{"formula": "NiZn", "sg": "#166", "case": "C2/m starting geometry", "xc": "MACE-MPA-0 (machine-learned potential)", "heat of formation [eV atom⁻¹]": -0.14}
{"formula": "NaSb2Se4Tl", "sg": "#12", "xc": "PBEsol", "heat of formation [eV atom⁻¹]": -0.49}